Calculated properties

With r2SCAN+rVV10, we obtain for MoCl5 adsorbed on a full inhibitor layer of trimethoxy(propyl)silane (bound by Si(nPr)(OMe)3 → SiC6H15O3* + ½ H2; 1.9 per nm²) on bare Ru(0001) surface (supercell area of 1.57 nm²) (remark: the inhibitors move aside, over an unknown barrier) a shortest adsorbate–surface Cl–Ru distance (Cl of the adsorbate, Ru of the surface) of 2.43 Å, a shortest adsorbate–surface Mo–Ru distance (Mo of the adsorbate, Ru of the surface) of 2.40 Å, a height of the precursor's Mo relative to the undisturbed layer's topmost non-H atom of -3.3 Å and a Q_Bader(adsorbate) of -1.46 e.